| Crystal | System | Method | Remark | ε_occ(H) − E_CBM, q = -1 [eV] |
|---|---|---|---|---|
| H interstitial in amorphous In-Sn-Zn-O (In:Sn:Zn = 3:1:2) | mean over sites | HSE06 (relaxed in HSE06) | a learned potential made the glass; probably too shallow; leaves out levels buried in the valence band, so may be too shallow | -1.75 |
| interstitial H in amorphous In-Mg-Zn oxide (In:Mg:Zn = 3:1:2) | mean over sites | HSE06 | a learned potential made the glass; probably too shallow; leaves out levels buried in the valence band, so may be too shallow | -1.72 |